Computed values

gaseous AlH2(NMe3), name: dihydrido(trimethylamine)aluminium
functional: ωB97M-V without VV10//ωB97X-D3(BJ)
remark: not checked against measurements
rotationally averaged electronic polarisability in the static limit: 14.1 Å^3

gaseous Ti(allyl)Cl3, name: (allyl)trichlorotitanium
functional: ωB97M-V without VV10//ωB97X-D3(BJ)
remark: not checked against measurements
rotationally averaged electronic polarisability in the static limit: 17.4 Å^3

gaseous PtOBr2, name: dibromooxoplatinum
functional: ωB97M-V without VV10//ωB97X-D3(BJ)
remark: not checked against measurements; a ground state's spin is unsure
rotationally averaged electronic polarisability in the static limit: 13.7 Å^3

gaseous tfac, name: the neutral radical of the trifluoroacetylacetonato ligand
functional: ωB97M-V without VV10//ωB97X-D3(BJ)
remark: not checked against measurements
rotationally averaged electronic polarisability in the static limit: 10.5 Å^3

gaseous Rh(EtCp)(CO)2, name: dicarbonyl(ethylcyclopentadienyl)rhodium
functional: ωB97M-V without VV10//ωB97X-D3(BJ)
remark: not checked against measurements
rotationally averaged electronic polarisability in the static limit: 20.8 Å^3

gaseous AsH(OMe), name: hydrido(methoxo)arsenic
functional: ωB97M-V without VV10//ωB97X-D3(BJ)
remark: not checked against measurements
rotationally averaged electronic polarisability in the static limit: 7.57 Å^3

gaseous NbF3Cl2, name: dichlorotrifluoroniobium
functional: ωB97M-V without VV10//ωB97X-D3(BJ)
remark: not checked against measurements
rotationally averaged electronic polarisability in the static limit: 10.6 Å^3

gaseous FeBr(CO)4, name: bromotetracarbonyliron
functional: ωB97M-V without VV10//ωB97X-D3(BJ)
remark: not checked against measurements
rotationally averaged electronic polarisability in the static limit: 16.3 Å^3

gaseous TiCpCl, name: chloro(cyclopentadienyl)titanium
functional: ωB97M-V without VV10//ωB97X-D3(BJ)
remark: not checked against measurements
rotationally averaged electronic polarisability in the static limit: 14.6 Å^3

gaseous Ni(CO)2(N2), name: dicarbonyl(dinitrogen)nickel
functional: ωB97M-V without VV10//ωB97X-D3(BJ)
remark: not checked against measurements
rotationally averaged electronic polarisability in the static limit: 11.2 Å^3

gaseous GeCl2(OH)2, name: dichlorodihydroxygermane
functional: ωB97M-V without VV10//ωB97X-D3(BJ)
remark: not checked against measurements
rotationally averaged electronic polarisability in the static limit: 9.62 Å^3

gaseous InS, name: indium monosulfide
functional: ωB97M-V without VV10//ωB97X-D3(BJ)
remark: not checked against measurements
rotationally averaged electronic polarisability in the static limit: 10.6 Å^3

gaseous GaH3(NH3), name: amminetrihydridogallium
functional: ωB97M-V without VV10//ωB97X-D3(BJ)
remark: not checked against measurements
rotationally averaged electronic polarisability in the static limit: 7.10 Å^3

gaseous SiCl2(OEt), name: dichloro(ethoxo)silicon
functional: ωB97M-V without VV10//ωB97X-D3(BJ)
remark: not checked against measurements
rotationally averaged electronic polarisability in the static limit: 12.6 Å^3

gaseous ZrCl3(OCH2CF3), name: trichloro(2,2,2-trifluoroethoxo)zirconium
functional: ωB97M-V without VV10//ωB97X-D3(BJ)
remark: not checked against measurements
rotationally averaged electronic polarisability in the static limit: 16.9 Å^3

gaseous RuMeF2, name: difluoro(methyl)ruthenium
functional: ωB97M-V without VV10//ωB97X-D3(BJ)
remark: not checked against measurements
rotationally averaged electronic polarisability in the static limit: 7.38 Å^3